Na2ZnPbSeS3 [Cm]
functional: PBEsol
remark: doubtful: the gap is so narrow that the bands may be inverted
mean electron mass: 0.16 m_e

InRbS2 [I-4m2, tetragonal]
functional: LDA
mean electron mass: 0.22 m_e

K3RbSeSO6 [P3m1, trigonal]
functional: r2SCAN+D3(BJ)
mean electron mass: 1.81 m_e

Au2SiS3 [Cc, monoclinic]
functional: r2SCAN+rVV10
mean electron mass: 0.43 m_e

Y2Sr3O6 [I4/mmm, tetragonal]
functional: TASK
remark: doubtful
mean electron mass: 0.47 m_e

Sc3SbS3 [Cm]
functional: PBEsol
mean electron mass: 2.99 m_e

Al2GaB2N5 [Cm, monoclinic]
functional: LDA
remark: doubtful
mean electron mass: 0.42 m_e

PbCd2S2Se [P1, triclinic]
functional: HLE16
mean electron mass: 0.32 m_e

BiScSr2O6 [I4/m, tetragonal]
functional: r2SCAN+D3(BJ)
mean electron mass: 0.54 m_e

HgZn6Se3Te4 [R3m, rhombohedral]
functional: HISS
mean electron mass: 0.13 m_e

FeCu2Cl4 [I-42m, tetragonal]
functional: HSE03
mean electron mass: 1.14 m_e

NaAlSe2 [R-3m]
functional: SCAN
mean electron mass: 0.36 m_e

TiHfN2O [I4mm, tetragonal]
functional: SCAN+rVV10
remark: doubtful
mean electron mass: 0.35 m_e

FrAu3S2 [P-3m1]
functional: PBEsol
mean electron mass: 0.33 m_e

GaLi3P2O8 [C2/m, monoclinic]
functional: PBEsol
mean electron mass: 0.59 m_e

CdAgPO4 [I-4, tetragonal]
functional: optB88-vdW
mean electron mass: 0.38 m_e